{"compound": "gaseous CH3CH2NH2", "system": "10 Pa in 100 Pa of N2", "method": "unimolecular rate theory on r2SCAN-D4//PBE0-D3(BJ)", "remark": "the same calculation in ωB97M-V missed its lab check on main-group rates", "base-10 logarithm of the total one-step unimolecular dissociation rate in s⁻¹ at 100 °C": -24.5, "base-10 logarithm of the total one-step unimolecular dissociation rate in s⁻¹ at 200 °C": -15.6, "base-10 logarithm of the total one-step unimolecular dissociation rate in s⁻¹ at 300 °C": -9.9, "base-10 logarithm of the total one-step unimolecular dissociation rate in s⁻¹ at 400 °C": -6.0, "T(k_tot = 0.01 s⁻¹) for one-step unimolecular decomposition [°C]": 555}